Calculated properties

[PBEsol] alpha-cristobalite SiO2 (101) surface carrying 4.9 × 10¹⁴ single silanols/cm², band of the bend of CH bonded to two C and Ru (the 3rd highest in wavenumber of 3 such; 5 modes per cell) at the reacting site before the step O-Ru(EtCp)* + N2H4 → O-Ru(NHNH2)* + EtCpH (earlier: Ru(EtCp)(dmpd) binds at O-H and loses dmpd as Hdmpd; dmpd = 2,4-dimethylpentadienyl), A_cell = 1.6 nm² (remark: not checked against measurements; another conformer than in r2SCAN+rVV10): IR intensity per cell with the field normal to the surface = 25 km/mol
[rev-vdW-DF2] Si(110) slab with H atoms on the remaining surface sites, band of the bend of SiH bonded to three Si (6 modes per cell) beside the reacting site before the step SiHCl3(g) → SiCl3* + H* (at two bonded surface atoms (bare Si and bare Si)), A_cell = 1.3 nm² (remark: not checked against measurements): IR intensity per cell with the field normal to the surface = 3.7 km/mol